Calculated properties

* SiHF3 on Ru(0001): detailed balance with unit sticking on rev-vdW-DF2 (remark: this method missed its lab check on binding energies) lg(k_des/s⁻¹) at T = 200 °C 13.3, lg(k_des/s⁻¹) at T = 300 °C 13.5, lg(k_des/s⁻¹) at T = 400 °C 13.6
* MoO2Cl2* → MoO2Cl* + Cl* on Mo(110) already carrying 10.7 × 10¹⁴ NH/cm², periodic surface cell of 1.12 square nanometres: harmonic transition-state theory on optB88-vdW//rev-vdW-DF2 (remark: the same calculation in rev-vdW-DF2 missed its lab check on clean surfaces' barriers; the layer rearranges into a higher form than its reference, and a lower one may exist; only an estimate, as no saddle converged; may be too fast, as any rise to the separated fragments isn't counted) log10 k_f(200 °C) in s⁻¹ 4.1, log10 k_f(300 °C) in s⁻¹ 5.7, log10 k_f(400 °C) in s⁻¹ 6.9, log10 of the probability of reaction per impinging gas molecule at 300 °C, provided the layer does not block it 0.0
* amorphous Al2O3 surface bearing 7.2 OH groups per nm², reaction C2H5S2* + H* → ethanedithiol at a full inhibitor layer of 1,2-ethanedithiol (bound by ethanedithiol + OH* → C2H5S2* + H2O; 2.7 per nm²), 1.11 nm² periodic slab model: transition-state theory on ωB97M-V//r2SCAN+rVV10 (remark: r2SCAN+rVV10 missed its lab check on layers' densities and losses; one patch of a glass that a learned potential made; the loss may only thin the layer; the reference surface relaxed to a lower form; the slab has a lower form) log10 of net reaction events per site per second at 150 °C, disregarding competing reactions 4.9, log10 of net reaction events per site per second at 250 °C, disregarding competing reactions 7.3, log10 of net reaction events per site per second at 350 °C, disregarding competing reactions 8.9, log10 of net reaction events per site per second at 450 °C, disregarding competing reactions 10.0
* non-crystalline Si3N4 functionalized with NH2 at 4.3 groups/nm² and NH at 4.3 groups/nm², surface N atom (bonded to 2 Si, and to C of the adsorbate; 2.5 Å below the adsorbate-free surface's top heavy atom) beside reacted C2H4 (inserted into a surface Si-N bond), coverage 0.86 × 10¹⁴ cm⁻²: r2SCAN+rVV10 (remark: one small patch, and a learned potential made the glass; the surface is metastable, as it has a lower form; other products may be lower) shortest N-Si bond distance 1.72 angstrom, longest N–Si bond length 1.75 angstrom, interatomic distance of the N-C bond (substrate to adsorbate) 1.49 angstrom